Simulation summary

When the hafnium tungsten carbide HfWC2 (#166) (uniaxial [1-100] strain of +2%) is calculated with MACE-MPA-0 (machine-learned potential), the energy relative to the unstrained cell is 5.752 meV/atom and the uniaxial stress, positive in tension is 8.232 GPa. We ran DFT-PBEsol on the ruthenium nickel silicide RuNi2Si6 (#164) (ε_biax = +0.8% in the (0001) plane) (remark: doubtful) and found that its energy relative to the unstrained cell is 1.421 meV/atom.